Calculated properties

## K3Ta3O6(BO3)2(10-10) surface in P-62m, a half layer of O termination above K
DFT (r2SCAN) results
filled surface-state level above E_v: 1.55 eV
isotropic surface stress f (tensile positive): 2.5 N/m

## La2SiO4Se in Pbcm, Mg on La's site, site 4d at 0.38 0.54 0.25, in the growth that favours it most
r2SCAN with HSE06 band edges results
remark: further charges may be stable
formation energy (charge +1, Fermi level at VBM): 0.76 eV
formation energy (charge 0, Fermi level at VBM): 1.33 eV
formation energy (charge -1, Fermi level at VBM): 2.13 eV

## Ba2GaNbO6 in Fm-3m, vacant barium site, at the chemical potential limit most favorable to the defect
r2SCAN with HSE06 band edges results
formation energy for E_F in the middle of the band gap: 1.40 eV

## CuAu-type CuInS2, indium-on-sulfur antisite
r2SCAN with HSE06 band edges results
(0/+1) charge transition level above the VBM: 0.90 eV
(0/+1) charge transition level below the CBM: 0.23 eV

## Cu2MgO3 in Pmmn, (001) surface, ending in Mg over O and 2 Cu, from the bulk band edges
DFT (r2SCAN) results
electron affinity χ: 2.33 eV

## Hf3GeO8 in P-43m, vacant oxygen site, site 4e, (x, y, z) = (0.7, 0.7, 0.7), μ limit with the lowest defect E_form
r2SCAN with HSE06 band edges results
remark: further charges may be stable
formation energy (charge +2, Fermi level at VBM): -3.94 eV
formation energy (charge +1, Fermi level at VBM): -0.81 eV
formation energy (charge 0, Fermi level at VBM): 1.67 eV

## Ba2SiTe4(010) surface in P2_1/m, Te termination above Ba2SiTe2
r2SCAN+rVV10 results
surface formation energy: 0.37 J/m²

## KCuS in Pnma, vacant copper site
r2SCAN+rVV10 with HSE06 band edges results
(-1/0) charge transition level above the VBM: 0.99 eV
(-1/0) charge transition level below the CBM: 1.95 eV

## C in Fd-3m, Br on C's site
hybrid DFT (HSE06) results
(+2/+3) charge transition level above the VBM: 0.40 eV
(+2/+3) charge transition level below the CBM: 4.91 eV
(+1/+2) charge transition level above the VBM: 1.55 eV
(+1/+2) charge transition level below the CBM: 3.75 eV
(0/+1) charge transition level above the VBM: 3.05 eV
(0/+1) charge transition level below the CBM: 2.25 eV

## ZnIn2Te3Se in P1
r2SCAN+rVV10 with HSE06 band edges results
p-type doping limit above the VBM: 0.64 eV
n-type doping limit below the CBM: 0.25 eV

## Ca2Br3Cl in P-3m1
r2SCAN+rVV10 results
monolayer thickness between outermost atomic centers: 3.19 Å
lattice strain on going from bulk to free-standing monolayer: 0.0 %
interlayer spacing in the crystal: 6.19 Å
minimum interlayer atom–atom distance: 3.86 Å

## Mg3N2(111) surface in Ia-3, 3 Mg termination above 3 Mg and 6 Mg
DFT (r2SCAN) results
filled surface-state level above E_v: 0.23 eV
E_CBM − E_SS (lowest unoccupied surface state): 0.80 eV
isotropic surface stress f (tensile positive): 0.9 N/m

## ω-Zr in P6/mmm, Zr migration by the vacancy mechanism, path: the easiest
r2SCAN on a learned potential's paths results
diffusion energy barrier: 0.22 eV

## HfZrO4 in Pc, complex formed by substitutional strontium on the hafnium site and substitutional lanthanum on the zirconium site, ordered arrangement of the alloy atoms
hybrid DFT (HSE06) results
remark: the host may rearrange around La_Zr–Sr_Hf(+2); the host may rearrange around Sr_Hf(+2)
binding energy E_b (energy cost of separating the pair) for La(Zr)⁰ + Sr(Hf)⁺² ⇌ (La(Zr)-Sr(Hf))⁺²: 0.17 eV

## CoGeTe(001) surface in Pbca, Te termination above Co
DFT (r2SCAN) results
theoretical E_g,surf: 0.25 eV

## TiS3 in P2_1/m, small hole polaron
r2SCAN+rVV10 results
remark: no self-trapped carrier was found
energy gain upon self-trapping: 0.00 eV